Relaxed structures from a DFT study of an O vacancy near the interface of ZrO2/SiO2 on Si(001)

They can include metastable forms and reference structures, such as a clean host or a free molecule. Learned potentials proposed many of the starting structures, and made any amorphous part.

A periodic cell (H8O259Si244Zr66), relaxed in HSE06:
577
Lattice="10.8885 10.8885 0 -10.8885 10.8885 0 1.0815 -0.3679 38.1182" pbc="T T T"
O -2.569 8.099 0.235
O -8.02 13.604 0.176
O 2.856 13.601 0.171
O -2.557 18.995 0.232
Si -1.432 9.257 0.29
Si -6.842 14.726 0.3
Si 4.037 14.721 0.292
Si -1.414 20.147 0.288
Si 1.607 1.72 0.438
Si 2.002 7.051 0.367
Si 4.11 9.378 0.445
Si 1.602 12.596 0.436
Si 2.015 17.929 0.392
Si -3.698 6.971 0.53
Si -6.78 9.38 0.458
Si -3.674 17.853 0.517
Si -3.374 12.675 0.598
Si 7.528 12.683 0.594
Si -1.702 14.45 0.644
Si -1.698 3.572 0.653
Si 0.248 8.142 1.562
Si -8.057 10.935 1.649
Si 2.834 10.929 1.646
Si 0.253 19.025 1.569
Si 3.026 5.457 1.714
Si -2.408 10.895 1.743
Si 8.489 10.896 1.736
Si -5.209 13.658 1.682
Si 5.678 13.655 1.67
Si 3.035 16.333 1.732
Si -2.581 5.382 1.826
Si -5.255 8.189 1.787
Si 5.64 8.182 1.765
Si -2.571 16.265 1.825
Si 0.113 2.751 1.88
Si 0.11 13.634 1.875
Si -1.099 6.79 3.016
Si -9.357 9.524 3.024
Si 1.529 9.524 3.021
Si -6.612 12.26 3.004
Si 4.278 12.257 2.998
Si -1.095 17.673 3.019
Si 1.569 4.155 3.083
Si 4.34 6.79 3.137
Si -3.854 9.566 3.081
Si 7.038 9.562 3.067
Si 1.566 15.034 3.085
Si -1.099 1.283 3.214
Si -3.965 4.096 3.177
Si -6.548 6.786 3.152
Si -1.102 12.171 3.215
Si -3.96 14.988 3.18
Si -7.976 8.18 4.41
Si -2.479 8.158 4.396
Si 2.914 8.18 4.404
Si -5.258 10.911 4.413
Si 5.634 10.907 4.405
Si -7.956 13.624 4.399
Si 2.934 13.618 4.398
Si -2.48 19.045 4.391
Si -2.537 2.699 4.456
Si 0.217 5.481 4.457
Si -10.63 10.826 4.519
Si 0.258 10.826 4.519
Si -2.536 13.588 4.459
Si 0.219 16.366 4.46
Si -5.244 5.455 4.559
Si -5.248 16.348 4.552
Si -1.154 4.085 5.791
Si 4.254 4.075 5.826
Si -3.83 6.826 5.825
Si 1.569 6.837 5.8
Si -6.602 9.535 5.785
Si -1.15 9.49 5.821
Si 4.287 9.535 5.78
Si -3.904 12.247 5.806
Si 6.984 12.244 5.801
Si -9.28 12.254 5.807
Si 1.609 12.252 5.808
Si -1.153 14.972 5.794
Si 4.253 14.96 5.827
Si -3.832 17.716 5.821
Si 1.568 17.724 5.804
Si -1.151 20.377 5.819
Si -2.524 10.879 7.139
Si 8.364 10.878 7.137
Si 0.214 2.721 7.152
Si -2.494 5.441 7.186
Si 2.91 5.466 7.158
Si -5.226 8.183 7.16
Si 0.209 8.15 7.189
Si 5.662 8.184 7.158
Si -7.936 10.9 7.183
Si 2.954 10.898 7.181
Si -5.25 13.612 7.165
Si 0.215 13.609 7.154
Si 5.639 13.608 7.164
Si -2.496 16.33 7.184
Si 2.911 16.352 7.16
Si 0.207 19.038 7.189
Si -1.172 1.356 8.497
Si -3.888 4.075 8.521
Si 1.56 4.108 8.513
Si -6.593 6.803 8.514
Si 4.295 6.804 8.513
Si -9.318 9.523 8.521
Si -3.861 9.54 8.526
Si 1.573 9.523 8.522
Si 7.027 9.54 8.525
Si -1.171 12.245 8.499
Si -6.575 12.261 8.548
Si 4.314 12.259 8.548
Si -3.888 14.965 8.522
Si 1.56 14.996 8.514
Si -1.144 6.799 8.56
Si -1.146 17.688 8.56
Si 2.952 2.778 9.863
Si -5.24 5.439 9.886
Si 0.21 5.435 9.911
Si 5.647 5.441 9.886
Si -7.936 8.175 9.883
Si -2.522 8.17 9.904
Si 2.953 8.175 9.884
Si 8.365 8.17 9.904
Si -5.195 10.906 9.895
Si 0.169 10.862 9.853
Si 5.694 10.904 9.896
Si 11.057 10.863 9.852
Si -2.54 13.591 9.88
Si 8.349 13.589 9.88
Si 2.952 13.666 9.863
Si 0.209 16.323 9.911
Si 1.559 1.373 11.099
Si 1.56 12.262 11.1
Si -1.203 4.079 11.223
Si -3.902 6.809 11.245
Si 1.586 6.815 11.244
Si 6.986 6.81 11.247
Si -6.533 9.527 11.225
Si 4.355 9.527 11.227
Si -1.204 14.968 11.225
Si 1.585 17.703 11.243
Si 4.315 4.101 11.297
Si -1.183 9.533 11.289
Si 9.705 9.533 11.289
Si -3.862 12.242 11.313
Si 7.026 12.241 11.313
Si 4.315 14.988 11.296
Si -7.922 10.969 12.428
Si 2.966 10.969 12.429
Si 0.172 2.648 12.462
Si 0.172 13.537 12.462
Si -2.552 5.457 12.602
Si 2.965 5.512 12.635
Si 0.219 8.168 12.604
Si -2.553 16.347 12.603
Si 2.965 16.4 12.634
Si 0.218 19.056 12.603
Si -5.207 8.173 12.662
Si 5.681 8.173 12.664
Si -2.558 10.844 12.724
Si 8.33 10.844 12.725
Si -5.213 13.615 12.686
Si 5.676 13.614 12.685
Si 1.53 4.039 13.736
Si 1.53 14.928 13.736
Si -9.223 9.6 13.769
Si 1.665 9.6 13.77
Si -1.161 6.813 13.956
Si -6.614 12.2 13.955
Si -1.107 12.207 13.957
Si 4.275 12.201 13.956
Si 9.782 12.207 13.957
Si -1.161 17.703 13.958
Si -6.637 6.917 14.081
Si 4.251 6.917 14.083
Si -3.88 15.008 14.056
Si 7.01 15.006 14.055
Si -3.884 9.473 14.178
Si 7.004 9.473 14.18
Si 2.618 2.517 15.1
Si 0.04 5.175 15.092
Si 2.618 13.406 15.1
Si 0.041 16.064 15.092
Si 0.56 0.181 15.188
Si -2.168 2.962 15.222
Si -7.612 8.775 15.246
Si 3.277 8.776 15.246
Si 0.56 11.07 15.189
Si -2.169 13.852 15.221
Si -5.792 10.399 15.254
Si 5.097 10.4 15.255
Si -5.034 5.763 15.351
Si 5.853 5.764 15.354
Si -2.646 7.841 15.499
Si 8.243 7.842 15.502
O 1.56 1.391 15.627
O 1.56 12.28 15.626
O -1.053 4.08 15.692
O -1.053 14.969 15.692
O -3.825 6.762 15.797
O 7.064 6.762 15.798
H 0.822 5.798 16.182
H 0.822 16.686 16.183
O 3.037 3.322 16.447
O 3.036 14.212 16.447
O 0.32 10.252 16.592
O -2.719 13.092 16.559
O 8.17 13.09 16.561
O 0.319 21.139 16.59
O 2.498 8.664 16.718
H -5.511 10.826 16.655
H 5.376 10.827 16.656
O 2.497 19.552 16.717
O 5.131 5.405 16.77
O 5.132 16.287 16.764
O -1.977 8.097 16.987
O -1.979 18.986 16.991
Si 1.293 9.373 17.566
Si 1.292 20.26 17.565
Si 2.579 3.392 17.996
O -0.845 5.937 18.043
Si 2.58 14.281 17.997
O -4.412 14.442 17.958
O 6.473 14.434 17.96
O -0.847 16.826 18.045
O 1.067 4.007 18.126
Si -3.023 13.62 18.057
Si 7.866 13.618 18.059
O 1.067 14.895 18.128
Si 5.314 4.651 18.178
Si -1.096 7.526 18.236
Si 5.315 15.537 18.174
Si -1.097 18.414 18.24
O 0.341 8.264 18.254
O 0.341 19.151 18.254
O -1.665 3.502 18.53
O -1.664 14.389 18.531
O -8.248 12.803 18.621
O 2.646 12.804 18.622
O 3.824 4.209 18.668
Si -0.388 4.517 18.692
O -8.92 10.273 18.726
O 1.97 10.273 18.727
O 3.824 15.1 18.666
Si -0.388 15.406 18.694
O -3.406 12.412 19.032
O 7.489 12.411 19.039
O -4.958 5.571 19.354
O 5.926 5.57 19.363
Si -8.838 11.653 19.57
Si 2.054 11.655 19.571
O -1.863 7.772 19.672
O -1.861 18.662 19.677
O 0.547 1.248 19.962
O -4.247 10.118 20.046
O 0.55 12.141 19.957
O 6.641 10.119 20.053
O -0.182 4.746 20.269
Si -3.361 11.464 20.325
Si 7.528 11.465 20.334
O -0.183 15.637 20.271
O -1.776 11.151 20.537
O 9.112 11.147 20.55
Si -4.525 5.209 20.874
O -7.962 11.488 20.913
O 2.928 11.488 20.916
Si -4.525 16.096 20.882
Si -0.503 1.031 21.145
Si -0.504 11.922 21.136
O -3.078 4.567 21.158
O -3.078 15.453 21.161
Si -1.693 8.009 21.273
Si -1.694 18.899 21.279
Zr -4.919 8.829 21.363
Zr 5.971 8.828 21.369
O -5.613 15.062 21.527
O 5.274 15.063 21.516
O -4.546 6.676 21.577
O 6.346 6.676 21.585
O -0.522 8.963 21.66
O -3.831 12.128 21.713
O 7.057 12.129 21.721
O -0.523 19.853 21.67
O 3.251 5.775 21.774
O 3.248 16.666 21.765
Zr -1.178 4.476 21.887
Zr -1.178 15.369 21.89
O -0.862 2.42 21.964
O -6.757 8.25 21.978
O 4.134 8.25 21.979
O -0.862 13.31 21.958
O -1.572 6.604 22.128
O -3.044 8.586 22.072
O 7.845 8.588 22.081
O -1.575 17.494 22.133
O 2.845 3.17 22.248
O 2.85 14.057 22.244
Si 3.889 4.383 22.295
O 1.544 7.698 22.252
Si 3.889 15.274 22.285
O 1.541 18.586 22.257
O 0.161 0.295 22.43
O 0.157 11.183 22.42
Si 3.012 7.2 22.479
Si 3.01 18.088 22.478
O -5.508 10.294 22.658
O 5.384 10.293 22.667
Zr -7.761 11.938 22.832
Zr 3.134 11.938 22.834
O 0.382 4.806 23.238
Zr 0.684 9.241 23.206
O 0.385 15.7 23.237
Zr 0.684 20.127 23.216
Zr -3.321 6.648 23.398
O -8.31 9.975 23.37
O 2.58 9.977 23.37
Zr -3.319 17.539 23.411
Zr -4.315 11.769 23.61
Zr 6.577 11.767 23.62
O -6.018 12.84 23.67
O 4.877 12.841 23.679
O 1.598 1.833 23.829
O 1.596 12.721 23.819
O 3.851 4.603 23.949
O -4.43 5.036 23.943
O 3.851 15.498 23.937
O -2.046 4.893 24.018
Zr -0.463 12.45 24.049
O -2.044 15.783 24.024
O -4.43 15.926 23.953
Zr -0.46 1.56 24.063
O 3.336 7.222 24.145
O -5.011 7.63 24.145
O -2.484 12.909 24.097
O 8.407 12.908 24.103
O 3.337 18.108 24.143
O 5.876 7.63 24.153
Zr -6.458 9.22 24.227
Zr 4.431 9.22 24.233
Zr 1.841 3.845 24.265
Zr 1.846 14.733 24.256
Zr -0.479 6.044 24.824
O 0.559 7.851 24.77
O -0.26 10.637 24.839
Zr -0.475 16.929 24.834
O 0.564 18.736 24.78
O -2.18 7.463 24.865
O 10.629 10.637 24.854
O -2.178 18.347 24.881
O -4.669 10.181 24.982
O 6.224 10.177 24.995
Zr 5.026 5.95 25.117
Zr -3.386 14.529 25.148
Zr 7.503 14.53 25.145
Zr 5.026 16.837 25.106
O -7.184 11.22 25.187
O 3.706 11.221 25.189
O 0.111 3.083 25.371
O 0.108 13.975 25.357
O 1.365 5.502 25.553
O -4.321 12.595 25.623
O 6.574 12.591 25.634
O 1.37 16.384 25.559
Zr -6.363 13.1 25.817
Zr 4.534 13.094 25.83
O 2.706 3.038 26.01
O 2.71 13.92 25.994
Zr 2.127 7.333 26.126
O -7.184 8.777 26.134
O 3.701 8.779 26.136
O -5.31 14.918 26.076
O 5.582 14.917 26.062
Zr 2.135 18.214 26.134
O -4.197 6.284 26.458
O 6.693 6.285 26.466
O 3.74 6.058 26.642
O -2.305 9.792 26.61
O 8.594 9.779 26.642
O 3.746 16.927 26.638
O -1.123 6.013 26.698
O -1.112 16.906 26.713
Zr -2.6 7.609 26.873
Zr 8.295 7.595 26.895
Zr -0.383 10.43 26.898
Zr 10.515 10.432 26.919
Zr -4.095 10.676 26.863
Zr 6.798 10.664 26.877
O 1.467 0.796 27.002
O -2.908 3.765 27.046
O 1.278 9.148 26.99
Zr -7.864 10.48 27.029
Zr 3.021 10.48 27.029
O 1.462 11.684 26.993
O -2.904 14.653 27.045
O 1.281 20.028 27.006
O -0.957 1.471 27.176
O -0.964 12.361 27.158
Zr 0.945 2.741 27.283
Zr 0.937 13.625 27.261
O -6.183 11.801 27.459
O 4.711 11.782 27.467
O 6.482 8.847 27.709
O -4.401 8.852 27.694
Zr -4.386 4.929 28.03
Zr -4.391 15.814 28.041
O -0.917 7.983 28.085
O -0.91 18.847 28.138
O 1.859 6.884 28.179
O 1.894 17.769 28.19
O -0.503 3.941 28.335
O -3.63 12.04 28.305
O 7.253 12.037 28.326
O -0.499 14.826 28.328
O 2.256 14.658 28.45
O 2.251 3.805 28.465
Zr -2.003 13.393 28.53
Zr 8.883 13.392 28.537
Zr 3.353 5.512 28.647
O -5.98 14.585 28.642
O 4.927 14.56 28.616
Zr 3.353 16.367 28.64
O -2.858 6.207 28.676
O -2.856 17.082 28.685
Zr -0.93 5.899 28.861
Zr -0.924 16.778 28.883
O -5.69 6.409 28.984
O 5.209 6.412 28.987
O -8.082 9.692 29.005
O 2.783 9.692 29.005
O -0.27 10.355 29.003
O 10.637 10.351 29.02
Zr 0.828 8.542 29.103
Zr 0.842 19.42 29.125
Zr -5.289 12.773 29.359
Zr 5.6 12.771 29.372
O 0.927 1.904 29.528
Zr -5.135 8.353 29.532
O 0.888 12.779 29.513
Zr 5.771 8.349 29.559
O -3.579 14.358 29.565
O 7.322 14.382 29.579
O -5.499 10.507 29.802
O 5.383 10.473 29.831
O 3.718 12.392 30.039
O -7.163 12.419 30.051
O 0.089 7.033 30.245
O 0.166 17.861 30.259
Zr 2.358 3.022 30.374
O -1.641 12.741 30.428
O 9.274 12.776 30.424
Zr 2.343 13.855 30.359
O 2.832 5.213 30.526
O 7.389 8.261 30.545
O 2.881 15.989 30.523
O -3.544 8.242 30.565
Zr 3.575 10.345 30.683
Zr -7.302 10.378 30.678
Zr -0.014 11.385 30.727
Zr 10.909 11.398 30.74
O -1.317 15.52 30.942
O -1.268 4.684 30.968
O 0.93 9.379 31.023
O 0.97 20.265 31.034
O -6.463 8.508 31.071
O 4.372 8.451 31.068
O -4.976 13.31 31.427
O 5.878 13.336 31.426
Zr -2.936 14.119 31.571
Zr 7.976 14.175 31.569
O 1.953 0.877 31.783
O 1.908 11.764 31.772
O 1.134 3.713 31.888
O 1.083 14.58 31.86
O 3.651 3.469 32.137
Si -3.254 8.425 32.138
Si 7.733 8.435 32.114
Si -0.189 4.59 32.165
O 3.538 14.26 32.215
Si -0.28 15.396 32.163
O -3.814 4.945 32.269
Zr 0.146 7.98 32.299
O -3.8 15.793 32.27
Zr 0.299 18.788 32.319
O -1.803 7.838 32.417
O -1.04 10.862 32.407
O 9.912 10.975 32.437
O 2.438 18.1 32.433
O -1.687 18.777 32.358
O -3.489 9.962 32.547
O 7.488 9.978 32.511
Zr 2.559 16.068 32.65
Zr 2.718 5.265 32.671
O 0.525 5.969 32.672
Si 4.829 13.427 32.672
Si -6.011 13.485 32.675
O 3.071 9.781 32.838
O -2.993 12.597 32.828
O 7.913 12.642 32.805
O 0.369 16.729 32.782
O 6.561 7.568 32.915
O -7.683 9.861 32.895
O -4.429 7.59 32.962
O 4.219 11.943 33.009
Si -2.473 11.11 33.115
Si 8.453 11.156 33.102
Si 2.694 11.327 33.148
O -6.656 12.046 33.067
O 4.787 5.941 33.202
Zr -6.815 7.979 33.158
Zr 4.111 7.977 33.166
Si -8.153 11.386 33.173
O 4.727 16.815 33.16
O -1.007 3.75 33.326
Si -4.521 5.931 33.299
Si 6.437 5.938 33.291
O -1.066 14.497 33.295
O 5.429 14.126 34.018
O -5.431 14.176 34.034
O 0.248 8.718 34.13
O 0.318 19.604 34.13
O 1.916 0.813 34.493
O 1.911 11.649 34.489
O 2.375 5.205 34.6
O 2.433 16.102 34.608
O -3.707 5.83 34.708
O -2.582 10.949 34.742
O 8.316 10.984 34.723
O -3.639 16.718 34.696
Si -0.864 14.323 34.946
Si -0.854 3.496 34.965
O 3.317 7.636 34.958
O 3.431 18.504 35.008
O 0.652 2.912 35.336
O 0.652 13.754 35.3
O 8.836 13.421 35.422
O -1.601 18.344 35.447
O 3.513 2.523 35.532
O -1.68 7.479 35.451
O -2.059 13.387 35.458
O 3.508 13.361 35.522
O -1.215 15.788 35.52
Si 1.976 1.958 35.649
O -1.262 4.935 35.575
Si 2.378 6.466 35.606
Si -0.182 8.139 35.569
Si 1.973 12.8 35.64
Si 5.13 13.637 35.558
Si -5.749 13.658 35.561
Si 2.456 17.347 35.637
Si -0.115 19.028 35.566
Si -2.432 6.066 35.701
Si 7.869 12.154 35.742
O -4.652 12.442 35.698
O 6.252 12.449 35.71
Si -2.364 16.938 35.684
Si -3.039 12.125 35.754
O 0.874 6.974 35.92
O 0.96 17.883 35.934
O -0.108 9.215 36.811
O 5.435 14.65 36.803
O -5.427 14.653 36.815
O -0.072 20.102 36.812
O 1.899 1.241 37.101
O 2.842 5.924 37.069
O 1.889 12.104 37.1
O 2.886 16.781 37.098
O -3.076 6.023 37.19
O 8.214 11.701 37.243
O -3.007 16.883 37.173
O -2.716 11.674 37.26
H -0.136 3.626 37.443
H -5.046 9.587 37.37
H 5.841 9.596 37.361
H -0.141 14.503 37.432
O -6.779 7.882 38.096
O 4.109 7.884 38.075
